Simulation summary

| crystal | symmetry | case | theory | remark | result |
|---|---|---|---|---|---|
| AgAu<sub>5</sub>In<sub>6</sub>Sn<sub>3</sub> | P1 | neutral gold on the indium site (site 5 of 6), 30-atom cell | PBEsol | - | average DOS within approximately ±0.4 eV of the Fermi level 0.350 states/eV per atom |
| W2Mo2GeSi7 | Cm | - | HSE06 | - | average DOS within approximately ±0.4 eV of the Fermi level 0.068 states/eV per atom |
| Al<sub>3</sub>Ir<sub>14</sub>Pt | Cmmm | middle pair | SG4 | doubtful: it includes the strain energy of another functional's geometry | pair interaction energy E<sub>int</sub> (negative values indicate attraction) -0.006 eV |
| Ca<sub>2</sub>Cl<sub>2</sub>NiO<sub>10</sub>Te<sub>4</sub> | P-1 | neutral vacant oxygen site (site 5 of 5), 38-atom cell | SOGGA | - | calculated max. energy gap near E<sub>F</sub> 0.745 eV; calculated energy of the lowest unoccupied state relative to the highest occupied state 0.745 eV |